Task: estimate the HSE06 + Boltzmann transport with a constant relaxation time result for BaIrP (P213) (r2SCAN structure) (remark: the same calculation in r2SCAN missed its lab check on Hall coefficients for a constant mean free path).
Answer: low-field Hall coefficient R0 at T = 295 K 7.70 ×10⁻¹⁰ m³/C

Task: estimate the LAK + Boltzmann transport with a constant mean free path result for antifluorite Ir₂P (r2SCAN structure) (remark: the same calculation in r2SCAN missed its lab check; the lattice has imaginary phonons at 295 K in one or more functionals).
Answer: low-field Hall coefficient R0 at T = 295 K 2.23 ×10⁻¹⁰ m³/C

Q: What does HSE06 + Boltzmann transport with a constant mean free path give for NaPd₃Si₂ (Imm2) (r2SCAN structure, axes c < a < b) (remark: the same calculation in r2SCAN missed its lab check)?
A: The normal Hall coefficient at 295 K (low field along a, negative for n-type conduction) is 3.24 ×10⁻¹⁰ m³/C, the weak-field ordinary Hall coefficient at 295 K with the magnetic field along the b axis is -13.9 ×10⁻¹⁰ m³/C, the 295 K low-field ordinary Hall coefficient (B along c, electrons negative, holes positive) is -7.57 ×10⁻¹⁰ m³/C and the direction-averaged initial slope dρ_H/dB of the ordinary Hall resistivity at 295 K (negative if electron-like) is -6.09 ×10⁻¹⁰ m³/C.

Q: What does r²SCAN + Boltzmann transport with a constant mean free path give for LaOs₂Si₂ (I4/mmm) (r2SCAN structure) (remark: this method missed its lab check; so anisotropic that a polycrystal's value can lie far from the mean)?
A: The normal Hall coefficient at 295 K (low field along a, negative for n-type conduction) is 3.20 ×10⁻¹⁰ m³/C, the 295 K low-field ordinary Hall coefficient (B along c, electrons negative, holes positive) is 3.91 ×10⁻¹⁰ m³/C and the direction-averaged initial slope dρ_H/dB of the ordinary Hall resistivity at 295 K (negative if electron-like) is 3.43 ×10⁻¹⁰ m³/C.

Task: estimate the r²SCAN + SOC + Boltzmann transport with a constant relaxation time result for Nb₅Pt₃O (P6₃/mcm) (r2SCAN structure) (remark: the same calculation in r2SCAN missed its lab check on Hall coefficients for a constant mean free path; the mean Hall coefficient's sign depends on the scattering that is assumed; may not be converged; so anisotropic that a polycrystal's value can lie far from the mean).
Answer: normal Hall coefficient at 295 K (low field along a, negative for n-type conduction) -1.12 ×10⁻¹⁰ m³/C, 295 K low-field ordinary Hall coefficient (B along c, electrons negative, holes positive) -4.10 ×10⁻¹⁰ m³/C and direction-averaged initial slope dρ_H/dB of the ordinary Hall resistivity at 295 K (negative if electron-like) -2.11 ×10⁻¹⁰ m³/C

Q: What does r²SCAN + SOC + Boltzmann transport with a constant relaxation time give for YAu₂ (I4/mmm) (r2SCAN structure) (remark: the same calculation in r2SCAN missed its lab check on Hall coefficients for a constant mean free path; the mean Hall coefficient's sign depends on the scattering that is assumed)?
A: The normal Hall coefficient at 295 K (low field along a, negative for n-type conduction) is -2.86 ×10⁻¹⁰ m³/C, the 295 K low-field ordinary Hall coefficient (B along c, electrons negative, holes positive) is 1.45 ×10⁻¹⁰ m³/C and the direction-averaged initial slope dρ_H/dB of the ordinary Hall resistivity at 295 K (negative if electron-like) is -1.42 ×10⁻¹⁰ m³/C.

Q: What does HSE06 + Boltzmann transport with a constant relaxation time give for TaH₂ (Fm3̄m) (r2SCAN structure) (remark: the same calculation in r2SCAN missed its lab check on Hall coefficients for a constant mean free path)?
A: The low-field Hall coefficient R0 at T = 295 K is -1.55 ×10⁻¹⁰ m³/C.

Q: What does LAK + Boltzmann transport with a constant relaxation time give for B2 YTl (r2SCAN structure) (remark: the same calculation in r2SCAN missed its lab check on Hall coefficients for a constant mean free path)?
A: The low-field Hall coefficient R0 at T = 295 K is -8.76 ×10⁻¹⁰ m³/C.

Task: estimate the PBEsol + Boltzmann transport with electron-phonon scattering result for epsilon-TiH₂ (remark: the same calculation in r2SCAN missed its lab check on Hall coefficients for a constant mean free path).
Answer: normal Hall coefficient at 295 K (low field along a, negative for n-type conduction) -3.79 ×10⁻¹⁰ m³/C, 295 K low-field ordinary Hall coefficient (B along c, electrons negative, holes positive) -7.17 ×10⁻¹⁰ m³/C, direction-averaged initial slope dρ_H/dB of the ordinary Hall resistivity at 295 K (negative if electron-like) -4.91 ×10⁻¹⁰ m³/C and 295 K Hall mobility calculated from directional means (phonon scattering only) 19 cm2/V·s

Task: estimate the r²SCAN + Boltzmann transport with a constant relaxation time result for V₂AlC MAX phase (P6₃/mmc) (r2SCAN structure) (remark: this method missed its lab check on Hall coefficients for a constant mean free path; a component's sign depends on the scattering that is assumed; so anisotropic that a polycrystal's value can lie far from the mean).
Answer: normal Hall coefficient at 295 K (low field along a, negative for n-type conduction) -2.41 ×10⁻¹⁰ m³/C, 295 K low-field ordinary Hall coefficient (B along c, electrons negative, holes positive) 0.173 ×10⁻¹⁰ m³/C and direction-averaged initial slope dρ_H/dB of the ordinary Hall resistivity at 295 K (negative if electron-like) -1.55 ×10⁻¹⁰ m³/C

Task: estimate the LAK + Boltzmann transport with a constant relaxation time result for Sn₄As₃ (R3̄m) (r2SCAN structure) (remark: the same calculation in r2SCAN missed its lab check on Hall coefficients for a constant mean free path; without dispersion, so weakly bound layers or chains may lie too far apart; the mean Hall coefficient's sign depends on the scattering that is assumed).
Answer: normal Hall coefficient at 295 K (low field along a, negative for n-type conduction) -2.22 ×10⁻¹⁰ m³/C, 295 K low-field ordinary Hall coefficient (B along c, electrons negative, holes positive) -3.31 ×10⁻¹⁰ m³/C and direction-averaged initial slope dρ_H/dB of the ordinary Hall resistivity at 295 K (negative if electron-like) -2.58 ×10⁻¹⁰ m³/C

Q: What does PBEsol + Boltzmann transport with a constant relaxation time give for LaPdCd (P6̄2m) (r2SCAN structure) (remark: the same calculation in r2SCAN missed its lab check on Hall coefficients for a constant mean free path)?
A: The normal Hall coefficient at 295 K (low field along a, negative for n-type conduction) is -3.90 ×10⁻¹⁰ m³/C, the 295 K low-field ordinary Hall coefficient (B along c, electrons negative, holes positive) is -1.95 ×10⁻¹⁰ m³/C and the direction-averaged initial slope dρ_H/dB of the ordinary Hall resistivity at 295 K (negative if electron-like) is -3.25 ×10⁻¹⁰ m³/C.